First-principles data

## SnGe2Si5 (space group R3m), neutral Sn-on-Si antisite (site 1 of 5), 32-atom cell
DFT (PBE) results
average outward displacement of the defect's nearest neighbors: 0.148 Å
max. displacement of host atoms: 0.227 Å

## AlTaCSi (space group R3m), neutral Si vacancy, 28-atom cell
DFT (r2SCAN) results
average outward displacement of the defect's nearest neighbors: -0.033 Å
max. displacement of host atoms: 0.217 Å

## hexagonal ZrN (space group P6_3/mmc, hexagonal), neutral N vacancy, supercell of 36 atoms
DFT (LDA) results
average outward displacement of the defect's nearest neighbors: 0.044 Å
max. displacement of host atoms: 0.080 Å

## Cd2SSe (space group P4/mmm), neutral S vacancy, 32-atom cell
DFT (PBEsol) results
average outward displacement of the defect's nearest neighbors: 0.149 Å
max. displacement of host atoms: 0.155 Å

## YMo4N5 (space group P4/mmm), neutral N vacancy (4-fold site), 30-atom cell
DFT (PBEsol) results
average outward displacement of the defect's nearest neighbors: -0.128 Å
max. displacement of host atoms: 0.256 Å

## tetragonal CoNiSi4 (space group P4/mmm, tetragonal), neutral Ni vacancy, (001)-oriented, in-plane biaxial strain of -2%, supercell size 24 atoms
DFT (PBEsol) results
average outward displacement of the defect's nearest neighbors: -0.062 Å
max. displacement of host atoms: 0.063 Å

## tetragonal Li2ZnOSe (space group P4/mmm, tetragonal), neutral O vacancy, supercell of 40 atoms
DFT (PBE) results
average outward displacement of the defect's nearest neighbors: 0.047 Å
max. displacement of host atoms: 0.113 Å

## LaYNb2O8 (space group C2), neutral La-on-Nb antisite (site 2 of 2), 24-atom cell
DFT (PBEsol) results
average outward displacement of the defect's nearest neighbors: 0.394 Å
max. displacement of host atoms: 0.548 Å

## rhombohedral MgZn3S3Se (space group R3m, rhombohedral), neutral Zn vacancy (next to 4 S), supercell of 32 atoms
DFT (PBEsol) results
average outward displacement of the defect's nearest neighbors: -0.009 Å
max. displacement of host atoms: 0.134 Å

## trigonal GaAl2As3 (space group P3m1, trigonal), neutral Ga vacancy (site 1 of 2), supercell of 36 atoms
DFT (PBE) results
average outward displacement of the defect's nearest neighbors: -0.224 Å
max. displacement of host atoms: 0.250 Å

## hexagonal Mn3Ir (space group P6_3/mmc, hexagonal), neutral antisite Mn on the Ir sublattice, supercell of 24 atoms
DFT (PBE) results
average outward displacement of the defect's nearest neighbors: -0.041 Å
max. displacement of host atoms: 0.051 Å

## InGaN2 (space group R3m), neutral In vacancy, 28-atom cell
DFT (PBE) results
average outward displacement of the defect's nearest neighbors: 0.078 Å
max. displacement of host atoms: 0.217 Å

## GeSi5C5Sn (space group Cm), neutral Si vacancy (site 4 of 5), 36-atom cell
DFT (PBEsol) results
average outward displacement of the defect's nearest neighbors: 0.027 Å
max. displacement of host atoms: 1.817 Å

## MnAl2O4 spinel (space group Fd-3m), neutral Mn vacancy, 56-atom cell
DFT (r2SCAN) results
average outward displacement of the defect's nearest neighbors: 0.065 Å
max. displacement of host atoms: 0.065 Å

## monoclinic SeS (space group P2, monoclinic), neutral S vacancy (next to 2 Se), supercell of 24 atoms
PBE+D3(BJ) results
average outward displacement of the defect's nearest neighbors: -0.416 Å
max. displacement of host atoms: 0.431 Å

## Be24HfMn (space group C2/m), neutral Hf-on-Be antisite (site 6 of 10), 26-atom cell
DFT (PBE) results
average outward displacement of the defect's nearest neighbors: 0.252 Å
max. displacement of host atoms: 0.962 Å